DFT results

r2SCAN+rVV10 predicts that a tetragonal lanthanum oxyfluoride (101)/body-centered cubic tungsten(110) junction (remark: an idealized interface; this method failed its lab check) has a relaxed-ion interfacial 1/C of -0.9 m²/F and a relaxed-ion EOT penalty of -0.3 Å. r2SCAN+rVV10 gives a cubic strontium fluoride (111)/cubic titanium nitride (100) junction (remark: an idealized interface; this method failed its lab check) a relaxed-ion interfacial 1/C of -0.5 m²/F and a relaxed-ion EOT penalty of -0.2 Å.